We ran r2SCAN+U on La2FeCrO6 [P21/c] and found that its La root mean square displacement (1D RMSD) at 298 K is 0.071 Å, its Fe root mean square displacement (1D RMSD) at 298 K is 0.062 Å, its Cr root mean square displacement (1D RMSD) at 298 K is 0.055 Å and its O root mean square displacement (1D RMSD) at 298 K is 0.081 Å. We ran r2SCAN + SOC on conduction-band electrons in AgPdO2 [P2/m] (remark: The undoped crystal's own electrons and holes change the coefficient by 10 μV/K or more up to 10¹⁸ per cm³ at 300 K, up to 10²⁰ at 600 K and up to 10²⁰ at 900 K, and the second set's often at heavier doping and lower temperature too. Those values hang on the gap, and on giving electrons and holes the same relaxation time. r2SCAN usually makes a gap too narrow. HSE06 gives these bands a gap of 1.23 eV) and found that its thermoelectric power at 300 K and a carrier density of 1e+18 cm⁻³ is -425 μV/K, its thermoelectric power at 300 K and a carrier density of 1e+19 cm⁻³ is -361 μV/K, its thermoelectric power at 300 K and a carrier density of 1e+20 cm⁻³ is -172 μV/K and its thermoelectric power at 300 K and a carrier density of 1e+21 cm⁻³ is -42 μV/K. When Ca2Al2O5 [Fmmm] (at 300 kelvin) is calculated with DFT (r2SCAN), the κph is 5.6 W/m-K, the lattice thermal conductivity without isotope scattering is 5.6 W/m-K, the polycrystalline lattice thermal conductivity (100 nm grain size) is 4.0 W/m-K, the lattice heat diffusivity is 2.1 mm²/s, the isochoric heat capacity per unit volume is 2.65 MJ/(m³ K) and the heat-capacity-weighted anharmonic phonon linewidth as a percentage of frequency is 3.4. When CoAsS [Pca21] is calculated with r2SCAN + SOC (remark: The undoped crystal's own electrons and holes change the coefficient by 10 μV/K or more up to 10¹⁸ per cm³ at 900 K, and the second set's often at heavier doping and lower temperature too. Those values hang on the gap, and on giving electrons and holes the same relaxation time. r2SCAN usually makes a gap too narrow. HSE06 gives these bands a gap of 1.73 eV), the relaxation-time-normalized electrical conductivity of the undoped crystal parallel to the a axis at 600 K is 0.00055 ×10¹⁸ per Ω m s, the relaxation-time-normalized electrical conductivity of the undoped crystal parallel to the a axis at 900 K is 0.033 ×10¹⁸ per Ω m s, the conductivity-to-relaxation-time ratio (undoped, b direction, 600 K) is 0.00056 ×10¹⁸ per Ω m s, the conductivity-to-relaxation-time ratio (undoped, b direction, 900 K) is 0.033 ×10¹⁸ per Ω m s, the intrinsic σ/τ along c at 600 K is 0.00050 ×10¹⁸ per Ω m s and the intrinsic σ/τ along c at 900 K is 0.031 ×10¹⁸ per Ω m s. We ran r2SCAN+rVV10 on Ag3TaTe4 [P-43m] and found that its atomic volume is 32.0 Å³ per atom. When BaSrMgAs2 [Cmc21] is calculated with r2SCAN + SOC, the intrinsic charge-carrier density (ni, 600 K) is 2.9e+14 cm⁻³ and the intrinsic charge-carrier density (ni, 900 K) is 3.3e+16 cm⁻³. When Na3BO3 [P21/c] is calculated with DFT (r2SCAN), the closest B–O contact distance is 1.39 Å and the closest Na–O contact distance is 2.26 Å. Experimentally, YScO3 (amorphous) has a static permittivity of 17 (film). When orthorhombic perovskite YScO3 is calculated with DFT (r2SCAN), the total (electronic + ionic) dielectric constant is 26.1.